Computed values

We ran DFT (PBEsol) on KBaAs (space group #216) (remark: without LO-TO splitting) and found that its highest Γ-point phonon frequency is 131 cm-1. We ran SevenNet-l3i5 (machine-learned potential) on CrAl12 (space group #204) (remark: without LO-TO splitting) and found that its highest Γ-point phonon frequency is 315 cm-1. We ran DFT (PBEsol) on Hf4VC2N3 (space group #107) (remark: without LO-TO splitting) and found that its highest Γ-point phonon frequency is 771 cm-1. When Ta2Re7 (space group #164) is calculated with DFT (PBEsol) (remark: without LO-TO splitting), the highest Γ-point phonon frequency is 190 cm-1. We ran PET-OMat-S (machine-learned potential) on UCd (space group P4/mmm) (remark: without LO-TO splitting) and found that its highest Γ-point phonon frequency is 133 cm-1. We ran WC on AgSc2AsSe2 (space group #119) (remark: without LO-TO splitting) and found that its highest Γ-point phonon frequency is 275 cm-1. When alpha-NbO2 (space group I41/a) is calculated with DFT (r2SCAN) (remark: without LO-TO splitting), the highest Γ-point phonon frequency is 776 cm-1. We ran MACE-MPA-0 (machine-learned potential) on AuNi4 (space group Immm) (remark: without LO-TO splitting) and found that its highest Γ-point phonon frequency is 239 cm-1. When MnFe5Pt6 (space group Cmmm) is calculated with DFT (PBEsol) (remark: not the ground state; without LO-TO splitting), the highest Γ-point phonon frequency is 269 cm-1. We ran DFT (PBEsol) on Mg3PdGa2Al3 (space group #189) (remark: without LO-TO splitting) and found that its highest Γ-point phonon frequency is 301 cm-1. When BaPbTi2O6 (space group #25) is calculated with hybrid DFT (HSE06) (remark: without LO-TO splitting), the highest Γ-point phonon frequency is 807 cm-1. When Fe3Pt2 (space group #194) is calculated with DFT (PBEsol) (remark: without LO-TO splitting), the highest Γ-point phonon frequency is 230 cm-1.